First-principles data

formula	system	functional	remark	result
clean (110) facet of W	MoO2Br2 adsorbed on a full inhibitor layer of butanethiol (bound by BuSH → C4H9S* + ½ H2; 6.1 per nm²), cell footprint 1.48 nm²	transition-state theory on optB88-vdW//r2SCAN+rVV10	not checked against measurements; the adsorbed precursor is ionized, so this holds only at about one per cell; with estimated vibrations	Arrhenius activation energy E_a,des for desorption of the intact molecule, T = 400 °C 0.69 eV; log10 k_des (k_des in s⁻¹) for desorption of the intact molecule at 250 °C 10.3; log10 k_des (k_des in s⁻¹) for desorption of the intact molecule at 400 °C 11.8; log10 k_des (k_des in s⁻¹) for desorption of the intact molecule at 550 °C 12.7
O-covered TiN(111) (1 ML O in the sites the next N layer would occupy), 1/3 of the O carrying H	(1,3-cyclohexadiene)(p-cymene)ruthenium adsorbed, cell footprint 0.93 nm²	transition-state theory on rev-vdW-DF2//r2SCAN+rVV10	not checked against measurements; crowded by its periodic images	Arrhenius activation energy E_a,des for desorption of the intact molecule, T = 250 °C 1.06 eV; log10 k_des (k_des in s⁻¹) for desorption of the intact molecule at 150 °C 5.7; log10 k_des (k_des in s⁻¹) for desorption of the intact molecule at 250 °C 8.1; log10 k_des (k_des in s⁻¹) for desorption of the intact molecule at 350 °C 9.8; log10 k_des (k_des in s⁻¹) for desorption of the intact molecule at 450 °C 10.9
Ru(0001)-(2×2)-O (0.25 ML, hcp sites)	MoCl5 adsorbed on a full inhibitor layer of aniline (bound by aniline → C6H6N* + ½ H2; 4.0 per nm²), less one molecule per cell,, cell footprint 1.76 nm²	transition-state theory on r2SCAN+rVV10	not checked against measurements; with estimated vibrations	Arrhenius activation energy E_a,des for desorption of the intact molecule, T = 400 °C 3.62 eV; lg(A/s⁻¹) for desorption of the undissociated molecule, T = 400 °C 18.8; log10 k_des (k_des in s⁻¹) for desorption of the intact molecule at 250 °C -16.1; log10 k_des (k_des in s⁻¹) for desorption of the intact molecule at 400 °C -8.3; log10 k_des (k_des in s⁻¹) for desorption of the intact molecule at 550 °C -3.4
hydroxylated monoclinic HfO2(-111), with 2.3 terminal OH and 2.3 bridging OH per nm²	(cyclopentadienyl)tris(dimethylamido)hafnium adsorbed, 1.31 nm² cell	transition-state theory on optB88-vdW//r2SCAN+rVV10	not checked against measurements	Arrhenius activation energy E_a,des for desorption of the intact molecule, T = 250 °C 1.23 eV; log10 k_des (k_des in s⁻¹) for desorption of the intact molecule at 150 °C 7.4; log10 k_des (k_des in s⁻¹) for desorption of the intact molecule at 250 °C 10.2; log10 k_des (k_des in s⁻¹) for desorption of the intact molecule at 350 °C 12.1
clean (111) facet of Cu	bis(ethylcyclopentadienyl)ruthenium adsorbed on a full inhibitor layer of 1,3-diisopropylimidazol-2-ylidene (bound by IiPr → IiPr*; 1.3 per nm²), cell footprint 1.48 nm²	transition-state theory on optB88-vdW//r2SCAN+rVV10	not checked against measurements; with estimated vibrations	Arrhenius activation energy E_a,des for desorption of the intact molecule, T = 250 °C 0.87 eV; log10 k_des (k_des in s⁻¹) for desorption of the intact molecule at 150 °C 7.8; log10 k_des (k_des in s⁻¹) for desorption of the intact molecule at 250 °C 9.8; log10 k_des (k_des in s⁻¹) for desorption of the intact molecule at 350 °C 11.2
bare cubic-phase TaN(100) with a distortion	pentakis(dimethylamido)tantalum adsorbed, cell footprint 1.54 nm²	transition-state theory on r2SCAN+rVV10	not checked against measurements; the adsorbed molecule has a nearly broken bond; the ideal slab's distortion is peculiar to this cell	Arrhenius activation energy E_a,des for desorption of the intact molecule, T = 250 °C 2.79 eV; lg(A/s⁻¹) for desorption of the undissociated molecule, T = 250 °C 22.3; log10 k_des (k_des in s⁻¹) for desorption of the intact molecule at 150 °C -10.9; log10 k_des (k_des in s⁻¹) for desorption of the intact molecule at 250 °C -4.6; log10 k_des (k_des in s⁻¹) for desorption of the intact molecule at 350 °C -0.3; log10 k_des (k_des in s⁻¹) for desorption of the intact molecule at 450 °C 2.8
amorphous Si3N4 with 4.3 NH2 and 4.3 NH per nm², carrying the product of N-H* + Ru(acac)2(CO)2 → N-Ru(acac)(CO)2* + Hacac	H2 adsorbed, 2.33 nm² cell	transition-state theory on HSE06-D3(BJ)//r2SCAN+rVV10	not checked against measurements; one patch of a glass that a learned potential made; the precursor's own reaction is doubtful; the slab has a lower form	Arrhenius activation energy E_a,des for desorption of the intact molecule, T = 250 °C 0.34 eV; log10 k_des (k_des in s⁻¹) for desorption of the intact molecule at 150 °C 11.3; log10 k_des (k_des in s⁻¹) for desorption of the intact molecule at 250 °C 12.1; log10 k_des (k_des in s⁻¹) for desorption of the intact molecule at 350 °C 12.6; log10 k_des (k_des in s⁻¹) for desorption of the intact molecule at 450 °C 13.0
bare Mo(110)	AlCl3 adsorbed on a full inhibitor layer of aniline (bound by aniline → C6H6N* + ½ H2; 2.6 per nm²), less one molecule per cell,, 1.54 nm² cell	transition-state theory on r2SCAN+rVV10	not checked against measurements; with estimated vibrations	Arrhenius activation energy E_a,des for desorption of the intact molecule, T = 250 °C 3.21 eV; lg(A/s⁻¹) for desorption of the undissociated molecule, T = 250 °C 16.9; log10 k_des (k_des in s⁻¹) for desorption of the intact molecule at 150 °C -21.3; log10 k_des (k_des in s⁻¹) for desorption of the intact molecule at 250 °C -14.0; log10 k_des (k_des in s⁻¹) for desorption of the intact molecule at 350 °C -9.0
amorphous SiO2 with 4.1 OH per nm²	H2O adsorbed on a full inhibitor layer of butanoic acid (bound by nPrCOOH + OH* → C4H7O2* + H2O; 3.4 per nm²), 1.45 nm² cell	transition-state theory on rev-vdW-DF2//r2SCAN+rVV10	r2SCAN+rVV10 missed its lab check on layers' densities and losses; one patch of a glass that a learned potential made; the slab has a lower form	Arrhenius activation energy E_a,des for desorption of the intact molecule, T = 250 °C 0.35 eV; log10 k_des (k_des in s⁻¹) for desorption of the intact molecule at 150 °C 11.9; log10 k_des (k_des in s⁻¹) for desorption of the intact molecule at 250 °C 12.7
a-Al₂O₃ with a surface OH coverage of 7.2 per nm²	diethylzinc adsorbed on a full inhibitor layer of aniline (bound by aniline + OH* → C6H6N* + H2O; 4.5 per nm²), less one molecule per cell,, cell footprint 1.11 nm²	transition-state theory on r2SCAN+rVV10	not checked against measurements; crowded by its periodic images; one patch of a glass that a learned potential made; the slab has a lower form; with estimated vibrations	Arrhenius activation energy E_a,des for desorption of the intact molecule, T = 250 °C 0.51 eV; lg(A/s⁻¹) for desorption of the undissociated molecule, T = 250 °C 17.0; log10 k_des (k_des in s⁻¹) for desorption of the intact molecule at 150 °C 10.9; log10 k_des (k_des in s⁻¹) for desorption of the intact molecule at 250 °C 12.1; log10 k_des (k_des in s⁻¹) for desorption of the intact molecule at 350 °C 12.8
W-terminated WC(0001), bare	HfCl4 adsorbed on a full inhibitor layer of aniline (bound by aniline → C6H6N* + ½ H2; 3.4 per nm²), cell footprint 0.88 nm²	transition-state theory on optB88-vdW//r2SCAN+rVV10	not checked against measurements; the layer has a lower form; with estimated vibrations	Arrhenius activation energy E_a,des for desorption of the intact molecule, T = 250 °C 0.89 eV; log10 k_des (k_des in s⁻¹) for desorption of the intact molecule at 150 °C 6.9; log10 k_des (k_des in s⁻¹) for desorption of the intact molecule at 250 °C 9.0; log10 k_des (k_des in s⁻¹) for desorption of the intact molecule at 350 °C 10.3
Co(0001), with a full layer of H in fcc hollows	tricarbonyl(trimethylenemethane)ruthenium adsorbed, 0.84 nm² cell	transition-state theory on r2SCAN+rVV10	not checked against measurements; another reaction may be faster	Arrhenius activation energy E_a,des for desorption of the intact molecule, T = 250 °C 0.40 eV; lg(A/s⁻¹) for desorption of the undissociated molecule, T = 250 °C 16.8; log10 k_des (k_des in s⁻¹) for desorption of the intact molecule at 150 °C 12.0; log10 k_des (k_des in s⁻¹) for desorption of the intact molecule at 250 °C 12.9
OH/H-terminated Si₀.₅Ge₀.₅(100) (Si-OH and Ge-H on every dimer, alternating from side to side along the row)	MoCl5 adsorbed on a full inhibitor layer of (dimethylamino)trimethylsilane (bound by SiMe3(NMe2) + H* → SiC3H9* + C2H7N; 3.3 per nm²), less one molecule per cell,, cell footprint 1.22 nm²	transition-state theory on optB88-vdW//r2SCAN+rVV10	not checked against measurements; an electron may have moved between the precursor and the surface; one random arrangement of the alloy; with estimated vibrations	Arrhenius activation energy E_a,des for desorption of the intact molecule, T = 400 °C 1.16 eV; log10 k_des (k_des in s⁻¹) for desorption of the intact molecule at 250 °C 5.2; log10 k_des (k_des in s⁻¹) for desorption of the intact molecule at 400 °C 7.7; log10 k_des (k_des in s⁻¹) for desorption of the intact molecule at 550 °C 9.3
amorphous MoO₃ with 4.1 × 10¹⁴ OH/cm² (model of Mo native oxide)	bis(ethylcyclopentadienyl)ruthenium adsorbed on a full inhibitor layer of acetic acid (bound by AcOH + OH* → C2H3O2* + H2O; 4.1 per nm²), cell footprint 1.46 nm²	transition-state theory on r2SCAN+rVV10	not checked against measurements; a structure isn't fully relaxed; its electronic state is in doubt; one patch of a glass that a learned potential made; the reference layer relaxed to a lower form; with estimated vibrations	Arrhenius activation energy E_a,des for desorption of the intact molecule, T = 250 °C 0.58 eV; lg(A/s⁻¹) for desorption of the undissociated molecule, T = 250 °C 18.2; log10 k_des (k_des in s⁻¹) for desorption of the intact molecule at 150 °C 11.3; log10 k_des (k_des in s⁻¹) for desorption of the intact molecule at 250 °C 12.6
hydroxylated rutile SnO2(110), with 4.7 terminal OH and 4.7 bridging OH per nm²	MoCl5 adsorbed on a full inhibitor layer of (dimethylamino)trimethylsilane (bound by SiMe3(NMe2) + H* → SiC3H9* + C2H7N; 2.3 per nm²), less one molecule per cell,, 1.29 nm² cell	transition-state theory on HSE06-D3(BJ)//r2SCAN+rVV10	not checked against measurements; sensitive to the slab's thickness; with estimated vibrations	Arrhenius activation energy E_a,des for desorption of the intact molecule, T = 400 °C 1.59 eV; log10 k_des (k_des in s⁻¹) for desorption of the intact molecule at 250 °C 2.2; log10 k_des (k_des in s⁻¹) for desorption of the intact molecule at 400 °C 5.7; log10 k_des (k_des in s⁻¹) for desorption of the intact molecule at 550 °C 7.8